Simulation summary

formula & symmetry & system & theory & remark & result \\
\hline
PtPd5 & P-6m2 & - & DFT (PBEsol) & - & elastic stiffness coefficient c33 316.4 GPa; elastic stiffness coefficient c44 32.17 GPa; isotropic Poisson ratio (VRH) 0.394; isotropic aggregate VP 4.534 km s⁻¹; S-wave velocity of the polycrystalline material 1.895 km s⁻¹; θD from elastic constants 260.5 K \\
Cu1 Mg2 Y2 & C2/c & neutral Cu-on-Y antisite, 30-atom cell & AM05 & - & electronic DOS in a window of about ±0.4 eV centered on the Fermi energy 0.851 states/eV per atom \\
Ir2 Mg3 Rh1 Sn3 & P-62m & neutral Rh-on-Ir antisite, 27-atom cell, from the pure elements & optPBE-vdW & - & E_f -0.2 eV \\
B1 Nb1 W1 & Cmcm & (100) surface, 8.1 Å film & SevenNet-l3i5 (machine-learned potential) & - & γ_surf 3.7 J m-2 \\
C2 Mo1 Ta1 V1 & R3m & (11-20) surface, 4.5 Å film & hybrid DFT (HSE06) & - & WF 3.7 eV \\
Au1 Ni1 Pd2 & R-3m & (11-20) surface, 6.9 Å film & DFT (r2SCAN) & - & mean nearest-neighbor separation 2.564 Å; film thickness (nucleus to nucleus) 5.745 Å; separation of the closest pair of atoms 2.389 Å \\
GaAlPAs & Cm & - & hybrid DFT (HSE06) & - & calculated bandgap energy 2.1 eV \\
At4 Hf1 & P-1 & Zr incorporated on the Hf sublattice, 1 in 6 & r2SCAN+D3(BJ)-ATM & - & calculated largest spacing between adjacent energy levels near the Fermi level 1.737 eV; calculated electronic gap between occupied and empty levels 1.737 eV \\
Hf1 Se8 Sn1 Zr2 & P-3m1 & vanadium incorporated on the Sn sublattice, 1 in 4 & rMS-RPBEl & doubtful: the moment doesn't fit the electron count, so bands are partly filled on this k-mesh & total magnetic moment per cell 1.222 μ_B; maximum atom-resolved spin moment 1.457 μ_B \\
C1 S3 Sc4 & I4/mmm & - & DFT (r2SCAN) & - & atomic volume 17 Å3/atom \\
Ga2 In4 S1 Se5 & P3m1 & neutral vacant In site (site 2 of 4), 36-atom cell & r2SCAN+D3(BJ) & - & avg. 1NN radial relaxation around the defect (+ outward, − inward) -0.428 Å; maximum host-atom displacement 1.758 Å \\
FrZnAs & P63/mmc & neutral As-on-Zn antisite, 24-atom cell, from the pure elements & hybrid DFT (HSE06) & doubtful: it includes the strain energy of another functional's geometry & E_f 1.3 eV \\
Ba1 Cu1 Mn1 Se3 & Cmcm & neutral Mn-on-Cu antisite, 36-atom cell & BLYP & - & electronic DOS in a window of about ±0.4 eV centered on the Fermi energy 0.366 states/eV per atom; electron spin polarization in an energy window around EF 88.36 %; total magnetic moment per cell 30 μ_B; maximum atom-resolved spin moment 3.924 μ_B \\
Ca1 Y3 & P6_3/mmc & (10-10) surface, 12.6 Å film & DFT (PBEsol) & - & γ_surf 0.8 J m-2 \\
As3 La6 Se2 Te1 & P-1 & Cl incorporated on the Se sublattice, 1 in 6 & hybrid DFT (HSE06) & doubtful: it includes the strain energy of another functional's geometry & energy of substitution 0.8 eV \\
Br1 H1 O1 Rb2 & P2_1/m & (100) surface, 13.1 Å film & PBEsol+D3(BJ) & - & valence band maximum below the vacuum level 4.3 eV \\